DFT results

tetragonal hafnium selenide HfSe [I4_1md, no. 109], bismuth substituting for hafnium, 1 in 18 by PBEsol → substitutional energy 4.00 eV
triclinic Sr2AlGeAs [P-1, no. 2], tin substituting for germanium, 1 in 6 by SOGGA11 (remark: doubtful: it includes the strain energy of another functional's geometry) → substitutional energy -0.15 eV
monoclinic Mg2Au4Sn intermetallic [C2/m, no. 12], silver substituting for gold (next to 8 Au and 6 Mg), 1 in 24 by MS0 (remark: doubtful: it includes the strain energy of another functional's geometry) → substitutional energy 0.15 eV
CuSnSb [F-43m], Zn substituting for Cu, 1 in 8 by r²SCAN+rVV10 (remark: doubtful) → substitutional energy 0.42 eV
Hg4SSe3 [P3m1], P substituting for S, 1 in 4 by r²SCAN → substitutional energy 1.23 eV
tetragonal Pd2AgSn intermetallic [P4/mmm, no. 123], gold substituting for palladium, 1 in 16 by LDA (remark: doubtful: it includes the strain energy of another functional's geometry) → substitutional energy 0.70 eV
tetragonal strontium orthostannate [P4_2/ncm, no. 138], hydrogen substituting for oxygen (site 3 of 3), 1 in 16 by PBEsol+D3(BJ) (remark: doubtful: it includes the strain energy of another functional's geometry) → substitutional energy 4.76 eV
hexagonal cobalt silicide Co3Si [P6_3/mmc, no. 194], hafnium substituting for cobalt, 1 in 18 by PBEsol → substitutional energy 0.24 eV
beta-ZrSi [Cmcm], Ge substituting for Si, 1 in 12 by PBEsol → substitutional energy 0.30 eV
rhombohedral Cd3Zn5Se4Te4 [R3m, no. 160], sulfur substituting for selenium (site 4 of 4), 1 in 12 by BEEF-vdW (remark: doubtful: it includes the strain energy of another functional's geometry) → substitutional energy -0.14 eV
tetragonal calcium zinc aluminum germanide Ca2Zn4AlGe3 [P-4m2, no. 115], silver substituting for zinc (site 3 of 3), 1 in 16 by HSE06 → substitutional energy 0.02 eV
monoclinic Al7P4As3 [C2, no. 5], selenium substituting for phosphorus (site 2 of 2), 1 in 8 by HSE06 (remark: doubtful: it includes the strain energy of another functional's geometry) → substitutional energy 0.82 eV
monoclinic YAg5Al7 intermetallic [C2, no. 5], gallium substituting for aluminum (next to 6 Ag, 7 Al and 1 Y), 1 in 14 by r²SCAN+SOC (remark: doubtful: it includes the strain energy of another functional's geometry) → substitutional energy 0.02 eV
GeTiTe3, iodine substituting for tellurium in a sheet, 1 in 24 by PBEsol (remark: doubtful: a missing or small moment may come from starting with too little spin, or none) → substitutional energy -0.20 eV
monoclinic calcium palladium silicide CaPdSi [P2_1/c, no. 14], indium substituting for palladium, 1 in 8 by BEEF-vdW (remark: doubtful: it includes the strain energy of another functional's geometry) → substitutional energy 1.63 eV
orthorhombic Ba3SiO [Imma, no. 74], phosphorus substituting for oxygen, 1 in 6 by optB86b-vdW (remark: doubtful: it includes the strain energy of another functional's geometry) → substitutional energy 4.86 eV